monoclinic HfTa$_{2}$Nb$_{2}$C$_{5}$ (C2/m), Si on the C site (SiC) (next to 1 Hf, 2 Nb and 3 Ta), substituted fraction x = 1/15 by DFT-r2SCAN → density of electronic states g(E) within roughly 0.4 eV on either side of the Fermi level 0.313 states/eV per atom
Nb3Mn8Ir (P3m1), neutral Nb vacancy (next to 1 Ir, 12 Mn and 3 Nb), 36-atom cell by DFT-HSE06 → density of electronic states g(E) within roughly 0.4 eV on either side of the Fermi level 0.761 states/eV per atom
cubic RuPdGa$_{2}$ (Fm$\bar{3}$m), neutral antisite Pd on the Ga sublattice (PdGa), calculated in a cell of 32 atoms by HSE12s → density of electronic states g(E) within roughly 0.4 eV on either side of the Fermi level 0.246 states/eV per atom
AuAg2 (Immm), Pd substituting for Au, 1 in 9 by DFT-r2SCAN (remark: doubtful) → density of electronic states g(E) within roughly 0.4 eV on either side of the Fermi level 0.241 states/eV per atom
rhombohedral Zr$_{2}$V$_{3}$W (R$\bar{3}$m), neutral antisite Zr on the vanadium sublattice ($\mathrm{Zr_{V}}$), calculated in a cell of 24 atoms by BEEF-vdW → density of electronic states g(E) within roughly 0.4 eV on either side of the Fermi level 1.368 states/eV per atom
TaMo2N3 (P-31m) by DFT-PBEsol → density of electronic states g(E) within roughly 0.4 eV on either side of the Fermi level 0.429 states/eV per atom, Hill shear modulus 219.6 GPa, Hill-averaged Young's modulus 549.8 GPa, elastic stiffness constant C$_{11}$ 573.9 GPa, elastic stiffness constant C$_{12}$ 254.5 GPa, elastic stiffness constant C$_{13}$ 217.2 GPa
monoclinic Hf$_{3}$Zr$_{2}$C$_{2}$N$_{3}$ (Cm), Cl on the C site (ClC) (next to 3 Hf and 3 Zr), substituted fraction x = 1/6 by rev-vdW-DF2 → density of electronic states g(E) within roughly 0.4 eV on either side of the Fermi level 0.267 states/eV per atom
tetragonal HfZrCu$_{2}$Sn$_{4}$ (P4mm) by DFT-HSE06 → density of electronic states g(E) within roughly 0.4 eV on either side of the Fermi level 0.340 states/eV per atom
Ba2F5 (Ibam) by DFT-HSE06 → density of electronic states g(E) within roughly 0.4 eV on either side of the Fermi level 0.292 states/eV per atom, Hill shear modulus 26.05 GPa, Hill-averaged Young's modulus 67.80 GPa, Poisson's ratio (Voigt–Reuss–Hill average) 0.302
tetragonal CaY$_{2}$In$_{9}$ (P4/mmm), neutral missing In atom (VIn) (site 2 of 4), calculated in a cell of 24 atoms by rMS-RPBEl (remark: doubtful) → density of electronic states g(E) within roughly 0.4 eV on either side of the Fermi level 0.480 states/eV per atom
hexagonal Zr$_{3}$InN$_{2}$ (P6$_{3}$/mmc), neutral missing Zr atom (VZr) (3-fold site), calculated in a cell of 36 atoms by r2SCAN+D3(BJ)-ATM → density of electronic states g(E) within roughly 0.4 eV on either side of the Fermi level 0.391 states/eV per atom
triclinic LaFeAl$_{11}$ (P$\bar{1}$), neutral Al self-interstitial ($\mathrm{Al_{i}}$), calculated in a cell of 26 atoms by DFT-r2SCAN → density of electronic states g(E) within roughly 0.4 eV on either side of the Fermi level 0.429 states/eV per atom
tetragonal Nb$_{4}$NiP (P4/mcc), neutral O at an interstitial site ($\mathrm{O_{i}}$), calculated in a cell of 24 atoms by DFT-r2SCAN → density of electronic states g(E) within roughly 0.4 eV on either side of the Fermi level 0.720 states/eV per atom
rhombohedral Ag$_{3}$Ga$_{2}$Al$_{6}$ (R$\bar{3}$m) by MS-PBEl (remark: doubtful) → density of electronic states g(E) within roughly 0.4 eV on either side of the Fermi level 0.335 states/eV per atom
ScNi2 (Fd-3m), Zn substituting for Ni, 6.25% Zn by HSE03 → density of electronic states g(E) within roughly 0.4 eV on either side of the Fermi level 0.549 states/eV per atom
hexagonal copper germanide (P6$_{3}$/mmc) by DFT-PBEsol → density of electronic states g(E) within roughly 0.4 eV on either side of the Fermi level 0.272 states/eV per atom